La2Ir3GaSi4 (P-4m2) by HSE06 -> density of states within about 0.2 eV of the Fermi energy 0.401 states/eV per atom
AgCu (P4/mmm, #123), +2% uniaxial strain along [100], other dimensions held by r2SCAN -> average nearest-neighbor distance 2.714 angstrom, d_min(Cu–first shell) 2.714 angstrom, longest Cu bond length in the first coordination shell 2.866 angstrom
Sr₄Au₆AlGa (Fmm2, #42) by PET-OMAD-S (machine-learned potential) -> volume per atom 24.5 Å3/atom
WCo₂Zn (P4/mmm, #123), -2.4% biaxial strain in the (001) plane by SevenNet-l3i5 (machine-learned potential) (remark: doubtful: it relaxed to a cell whose proportions differ from the given one's by over 8%) -> volume per atom 12.4 Å3/atom
GaSb₃S₂Se₂Te₂ (Cm, #8) by HSE06+D3(BJ) -> calculated electronic band gap 0.60 eV
CuNbO₃ (P2₁/c, #14) by PBEsol -> softest optical mode frequency at q = 0 (negative if unstable) 69.51 cm-1, threshold energy for strong absorption (10 per micrometer) 1.532 eV, reflectivity R(λ = 589 nm) 36.31 %, real part of the complex refractive index at 589 nm 3.275, 589 nm extinction coefficient 1.515, real part of the complex refractive index at 193 nm 1.910
Co₂Cu₂GaSb (P6̄m2, #187) by MACE-MPA-0 (machine-learned potential) -> volume per atom 13.4 Å3/atom
Zr₄S₂Se₅Te (P3m1, #156), +1.5% biaxial strain in the (0001) plane by sX-LDA -> calculated electronic band gap 0.00 eV